{"formula": "reaction Mo((CH3)3CN)2(N(CH3)2)2* + H* → Mo((CH3)3CN)2(N(CH3)2)* + HN(CH3)2* on Mo(321) precovered with 7.8 H per nm²", "case": "slab area 1.67 × 10⁻¹⁴ cm² per cell", "xc": "rev-vdW-DF2", "remark": "the barrier may be too low, as DFT didn't follow the whole path; DFT didn't follow the whole path", "Mo–N distance in the transition state, breaking bond [angstrom]": 2.41, "N···H distance in the TS geometry (bond making) [angstrom]": 1.40, "absolute value of the transition-state imaginary frequency, frozen slab [1/cm]": 1190, "net charge on the adsorbate at the saddle point (Bader partitioning) [e]": -1.02, "ΔE_ZPE‡ for the forward reaction [eV]": -0.03}